Simulation summary

When BaRuZnGe2 (I-4m2) is calculated with r2SCAN, the D(E) averaged from about 0.2 eV below to about 0.2 eV above EF is 0.571 states/eV per atom, the polarization-averaged intraband plasma energy is 3.895 eV, the Drude plasma frequency for light polarized in the basal plane is 4.607 eV, the Drude plasma frequency for light polarized along c is 1.752 eV, the direction-averaged resistivity scaling figure of merit (ρ0λ) is 16.68 10⁻¹⁶ Ω m² and the basal-plane resistivity scaling figure of merit (ρ0λ) is 12.28 10⁻¹⁶ Ω m². When Hf₃Zr₂S₆Se₄ (P3m1) (at 0.5 GPa) is calculated with rev-vdW-DF2, the volume per atom is 23 Å³/atom. We ran r²SCAN+rVV10 on RuAuF₆ (R3̄) (remark: not the ground state) and found that its magnetic moment is 0.4 μB per atom. We ran HSE06 on Ba2CaNbSe6 (C2/m) (remark: doubtful: it includes the strain energy of another functional's geometry) and found that its formation energy is -1.5 eV per atom.